First-principles data

Task: estimate the AM05 result for TiZrSr₂O₆ (space group P4mm, #99).
Answer: calculated band gap 2.59 eV

Q: What does DFT-PBE give for Al₄P₃Sb (space group Cm, #8)?
A: The energy of formation is -0.46 eV per atom.

Task: estimate the DFT-r2SCAN result for a substitutional P impurity at the Se site (P_Se) (site 2 of 2) in Cd₃Se₂Te (space group P3m1, #156) (12.5% P doping).
Answer: calculated widest gap near the Fermi level 0.785 eV and calculated gap between filled and empty levels 0.000 eV

Task: estimate the AM05 result for Ge substituting for As in Cu4SbAs (space group P4mm) (1 in 4).
Answer: density of states within about 0.4 eV of the Fermi level 0.318 states/eV per atom

Task: estimate the DFT-r2SCAN result for the (112̄0) facet of Al₄GaP₄As (space group R3m, #160) (d_slab = 5.8 Å).
Answer: ionization potential 5.72 eV

Task: estimate the DFT-PBEsol result for the (112̄0) facet of CuPt-type AlInP₂ (d_slab = 8.1 Å).
Answer: ionization potential 5.56 eV

Task: estimate the PET-MAD-S 1.6+D3(BJ) (machine-learned potential) result for Sb2BiBrI2 (space group P21) (remark: doubtful: it relaxed to a cell whose proportions differ from the given one's by over 8%).
Answer: bulk modulus 23 GPa

Task: estimate the DFT-PBE result for a neutral Mg monovacancy (V_Mg) in NbAlMg₄O₈ (space group I4̄, #82) (supercell size: 28 atoms, reference: pure elements).
Answer: defect formation energy 7.91 eV

Q: What does SevenNet-0 (machine-learned potential) give for AlScGa₄In₂O₁₂ (space group P1, #1)?
A: The bulk modulus is 139 GPa.

As measured, CdSnP2 (chalcopyrite, I-42d) has an electron affinity of 4.41 eV.
Q: What does DFT-PBEsol give for the (11-20) surface of CdSnP2 (space group P3m1) (8.3 Å film)?
A: The electron affinity is 4.49 eV.

Task: estimate the DFT (LDA) result for a sheet of Sn2Pt2S7Se (space group Cm) (2 layers) (remark: doubtful).
Answer: electron affinity 5.28 eV

Task: estimate the DFT-r2SCAN result for the (11-20) surface of AgGaNBr (space group R3m) (10.0 Å film).
Answer: surface energy 0.27 J/m²

Q: What does optB86b-vdW give for substitutional Al (Al_Ge) (site 2 of 2) in 4H-Ge (space group P6₃/mmc, #194) (substituted fraction x = 1/32) (remark: doubtful: it includes the strain energy of another functional's geometry)?
A: The substitution energy is 0.15 eV.

Q: What does DFT-PBE give for Ga₄CaO₇ (space group C2/c, #15)?
A: The lattice constant a is 13.27 Å, the lattice constant b is 9.223 Å, the lattice constant c is 5.681 Å, the density is 4.250 g/cm³, the mean distance to the nearest neighbour is 1.890 Å and the β of the conventional cell is 104.5 °.

Task: estimate the HSE06@PBE result for Ga₂InAlO₆ (space group Cm, #8).
Answer: calculated band gap 3.50 eV

Task: estimate the DFT (LDA) result for WNbTe₄ (space group P6̄m2, #187).
Answer: density of states within about 0.4 eV of the Fermi level 0.469 states/eV per atom

Task: estimate the PBE+D3 result for the (1 1 0) facet of CdMgSe₂ (space group I4̄2d, #122) (d_slab = 4.2 Å).
Answer: electron affinity 3.59 eV

As measured, TiSrO3 (Pm-3m) has a band gap of 3.2 eV (cubic perovskite).
Q: What does DFT-r2SCAN give for cubic TiSrO₃?
A: The calculated band gap is 2.26 eV.

Q: What does DFT-PBE give for the (0 0 1) facet of SnF₂ (space group P4₁2₁2, #92) (d_slab = 8.5 Å)?
A: The ionization potential is 5.93 eV.

Q: What does SevenNet-0+D3(BJ) (machine-learned potential) give for a substitutional In impurity at the Sn site (In_Sn) in 1T-SnS₂ (substituted fraction x = 1/9)?
A: The substitution energy is 0.16 eV.

Q: What does DFT-r2SCAN give for the (001) surface of Na3SbS4 (space group I-43m) (14.2 Å film)?
A: The surface energy is 0.27 J/m².

In the lab, NbLiO3 (R3c) shows an electron affinity of 1.5 eV.
Task: estimate the DFT-PBE result for the (112̄0) facet of ferroelectric NbLiO₃ (space group R3c, #161) (d_slab = 10.4 Å).
Answer: electron affinity 3.51 eV

Q: What does PW91 give for SnHfZrSr₃O₉ (space group Amm2, #38) (remark: doubtful: the cell and its end members may not have kept one structure)?
A: The energy of mixing from Sr3ZrSn2O9 and Sr3ZrHf2O9 in the Cmmm structure is -6.812 meV/atom.

Q: What does DFT-PBE give for ZnSnSSe (space group P3m1, #156)?
A: The volume is 29.3 Å³ per atom.

Task: estimate the RPBE result for a (100)-oriented film of Ni₂GeSi (approximately 9 Å thick).
Answer: density of states within about 0.2 eV of the Fermi level 0.373 states/eV per atom

Q: What does MACE-MPA-0 (machine-learned potential) give for a neutral Cd monovacancy (V_Cd) in CdSiAs₂ (space group R3m, #160) (supercell size: 28 atoms, reference: pure elements)?
A: The defect formation energy is 0.77 eV.

Task: estimate the DFT-PBEsol result for a neutral Ge-on-Sn antisite defect (Ge_Sn) (4-fold site) in GeSn₅N₈ (space group F4̄3m, #216) (supercell size: 28 atoms, reference: pure elements).
Answer: defect formation energy -0.01 eV

Task: estimate the PBE+D3 result for InSbGaAl₂As₅ (space group Cm, #8) (remark: doubtful: the cell and its end members may not have kept one structure).
Answer: energy of mixing from In2GaAl2As5 and Sb2GaAl2As5 in the Cm structure 23.89 meV/atom

Task: estimate the DFT-HSE06 result for BVS4 (space group I-4).
Answer: calculated band gap 1.46 eV

Q: What does PBE+D3(BJ) give for a neutral S-on-In antisite defect (S_In) in Ga₃InSe₃S (space group P3m1, #156) (32-site supercell)?
A: The mean outward shift of the defect site's first shell of neighbours is 0.040 Å and the largest shift of a host atom is 0.754 Å.

Q: What does MS2 give for the (010) surface of In2GaAlAs4 (space group Cm) (6.3 Å film)?
A: The ionization potential is 5.23 eV.

Q: What does DFT-PBEsol give for Mg₃CdO₄ (space group Amm2, #38)?
A: The transverse speed of sound in a polycrystal is 2.797 km/s and the elastic Debye temperature is 394.2 K.